{"formula": "antiperovskite Ca3GeN", "xc": "r2SCAN", "real part of the dielectric constant at a wavelength of 633 nm": 2.6, "imaginary part of the dielectric constant at a wavelength of 633 nm": 2.0}
{"formula": "Sr2InBi5", "sg": "I4/mmm", "xc": "r2SCAN+rVV10", "principal EFG component V_zz at the Sr site [×10²¹ V/m²]": -1.11, "η of the EFG at Sr": 0.96, "modulus of the strontium nuclear quadrupole coupling e²Qq/h [MHz]": 8.20, "highest-frequency Sr NQR line [MHz]": 1.26, "principal EFG component V_zz at the In site [×10²¹ V/m²]": 4.34, "η of the EFG at In": 0.00}
{"formula": "MgNi4CoO8", "sg": "P-1", "xc": "r2SCAN+U shifted to the HSE06 gap", "refractive index at 589 nm at 56° to the c axis": 2.45, "refractive index for 589 nm light polarised at an angle of 44° to the b-axis": 2.65, "RI at 589 nm (vibration direction 9° from a)": 2.83}
{"formula": "C14H28MnN2O12S2", "sg": "P-1", "xc": "r2SCAN+rVV10", "average QTAIM charge of N [e]": -1.16, "average QTAIM charge of H [e]": 0.32, "average QTAIM charge of Mn [e]": 1.62, "average QTAIM charge of C [e]": 0.01, "average QTAIM charge of O [e]": -1.38, "average QTAIM charge of S [e]": 4.06}